First-principles data

r2SCAN run on PbN2S2 in P2_12_12_1, neutral Pb monovacancy, 40-atom cell, μ_i = μ_i(pure element) (remark: doubtful: it includes the strain energy of another functional's geometry) finished: energy of formation = 3.05 eV
r2SCAN run on Pt9Cu3B5 in P-62m, neutral Cu monovacancy, 34-atom cell, μ_i = μ_i(pure element) finished: energy of formation = 0.42 eV
MACE-MPA-0+D3(BJ) (machine-learned potential) run on Hf3ZrO8 in Amm2, neutral O vacancy (site 5 of 6), 24-atom cell, from the pure elements finished: energy of formation = 5.90 eV
GAM run on CaIr2Si in I4_1/amd, neutral Si monovacancy, 32-atom cell, μ_i = μ_i(pure element) (remark: doubtful: it includes the strain energy of another functional's geometry) finished: energy of formation = 3.25 eV
rev-vdW-DF2 run on TiPtS3Se in Cm, neutral Ti monovacancy, 36-atom cell, μ_i = μ_i(pure element) (remark: doubtful: it includes the strain energy of another functional's geometry) finished: energy of formation = 5.86 eV
PET-MAD-S 1.6 (machine-learned potential) run on Sr2CuO2At in R-3m, neutral Cu-on-At antisite, 42-atom cell, μ_i = μ_i(pure element) finished: energy of formation = 4.16 eV
vdW-DF-cx run on Cs3PoSe in P-6, neutral Se-on-Po antisite (site 2 of 2), 30-atom cell, μ_i = μ_i(pure element) (remark: doubtful: it includes the strain energy of another functional's geometry) finished: energy of formation = -0.40 eV
rVV10 run on NiSe in P-3m1, neutral Se vacancy, 36-atom cell, Ni-rich finished: energy of formation = 1.91 eV